[rev-vdW-DF2] rhombohedral BrGa2P (space group R3m, No. 160): lattice constant a = 3.902 Å, lattice constant c = 24.12 Å, density = 3.921 g/cm³, mean distance to the nearest neighbour = 2.518 Å
[rev-vdW-DF2] trigonal BFeN2 (space group P-3m1, No. 164), at 4 GPa: lattice constant a = 2.594 Å, lattice constant c = 12.41 Å, density = 4.348 g/cm³, mean distance to the nearest neighbour = 1.616 Å, shortest distance from Fe to its first shell of neighbours = 1.735 Å, longest distance from Fe to its first shell of neighbours = 1.735 Å